First-principles data

Formula, Case, Method, Pairing energy (> 0 is attractive) for Ca_Zr (q = -2) + N_O (q = +4) → (Ca_Zr–N_O) (q = +2) [eV], Pairing energy (> 0 is attractive) for Ca_Zr (q = -2) + N_O (q = -1) → (Ca_Zr–N_O) (q = -3) [eV]
baddeleyite (ZrO₂), Ca_Zr-N_O, PBE0, 2.29, -0.64